Computed values

1. YSc$_5$WO$_{12}$ (P1, no. 1), +1% biaxial strain parallel to (001): DFT-r2SCAN volume 11.8 Å³ per atom